Computed values

[DFT (PBEsol)] CoNi3Cu4 (space group R3m), (11-20) surface, 4.9 Å film: workfunction = 4.5 eV
[DFT-LDA] Ag8Sn (space group I4/mmm), (001) surface plane, 8.1 Å thick (remark: doubtful): workfunction = 4.8 eV
[DFT (r2SCAN)] RuFe2Al3 (space group P4/mmm), (110) surface, 4.1 Å film: workfunction = 4.7 eV
[DFT (PBEsol)] TiVN (space group P2_1/c), (100) surface plane, 10.0 Å thick: workfunction = 3.2 eV
[BEEF-vdW] Cu2In2Sb (space group C2/m), (110) surface plane, 10.5 Å thick: workfunction = 4.5 eV
[DFT (PBEsol)] HfAgZn (space group P-6m2), (11-20) surface plane, 11.3 Å thick: workfunction = 4.6 eV
[r2SCAN+SOC] Sc5ZrAu4 (space group P4/mmm), (110) surface plane, 9.4 Å thick: workfunction = 3.6 eV
[HISS] BiSb3Te6 (space group Imm2), (100) surface plane, 4.3 Å thick (remark: doubtful): workfunction = 4.1 eV
[DFT (r2SCAN)] SiBiTe3, neutral V(Si) center in a sheet, calculated in a cell of 30 atoms: workfunction = 5.4 eV
[hybrid DFT (HSE06)] Ba2PtSi (space group Amm2), (010) surface plane, 7.5 Å thick: workfunction = 3.0 eV
[DFT-LDA] YCuP (space group P-6m2), (11-20) surface plane, 7.8 Å thick: workfunction = 4.1 eV
[r2SCAN+rVV10] LaZnSi (space group P63/mmc), (11-20) surface, 6.3 Å film: workfunction = 3.7 eV
[HISS+SOC] IrRhIn2 (space group Fm-3m), (110) surface plane, 4.5 Å thick: workfunction = 4.6 eV
[HSE12] Co2Pt3Cu (space group P4/mmm), (101) surface, 5.2 Å film (remark: doubtful): workfunction = 4.8 eV
[hybrid DFT (HSE06)] TiV2C2 (space group R-3m), (11-20) surface plane, 5.9 Å thick: workfunction = 3.5 eV
[DFT (PBEsol)] Hf4CN (space group Cmmm), (010) surface plane, 7.5 Å thick: workfunction = 3.5 eV
[vdW-DF-cx] SrCoGe2 (space group R-3m), (11-20) surface plane, 8.0 Å thick: workfunction = 3.2 eV
[DFT (r2SCAN)] Sc5HfZn6 (space group Cmmm), (010) surface plane, 7.0 Å thick: workfunction = 3.9 eV
[DFT (PBEsol)] SbAs2Se6 (space group C2/c), (110) surface, 15.8 Å film: workfunction = 4.9 eV
[r2SCAN+SOC] V4InC2Sb (space group P-6m2), (11-20) surface plane, 6.1 Å thick: workfunction = 4.1 eV
[TM] BaGaSbF (space group P4/nmm), (100) surface, 7.2 Å film (remark: doubtful): workfunction = 3.0 eV
[optB88-vdW] Co3Ga2Ge2 (space group Immm), (100) surface plane, 5.8 Å thick: workfunction = 4.9 eV
[hybrid DFT (HSE06)] VW2GeSi5 (space group Fmm2), (100) surface plane, 4.5 Å thick: workfunction = 4.5 eV
[DFT (PBEsol)] Ti5Te4 (space group I4/m), (101) surface, 3.4 Å film: workfunction = 4.3 eV
[HSEsol] La2PtPd2 (space group Immm), (001) surface, 12.1 Å film: workfunction = 2.3 eV
[r2SCAN+SOC] Pt3Ge2Si2 (space group C2/m), (001) surface, 14.9 Å film: workfunction = 4.7 eV
[DFT (PBEsol)] Au2In2SnBi (space group R3m), (11-20) surface plane, 6.9 Å thick: workfunction = 4.3 eV
[DFT (PBEsol)] Ba2ZnIn, (110) film, around 14 angstroms thick, outermost barium swapped out for yttrium: workfunction = 3.5 eV
[DFT-LDA] Pt4Pd3 (space group Immm), (100) surface plane, 5.5 Å thick: workfunction = 5.4 eV
[hybrid DFT (HSE06)] Sc2AgGa2 (space group P4/mbm), (100) surface plane, 6.7 Å thick: workfunction = 3.5 eV
[WC] Mg8La, (110) film, slab thickness ca. 14 Å, Miller indices {100} in the underlying cubic lattice, In substitution at the outermost Mg positions: workfunction = 3.9 eV
[DFT (PBEsol)] YNbSi (space group I4/mmm), (100) surface plane, 3.9 Å thick: workfunction = 3.4 eV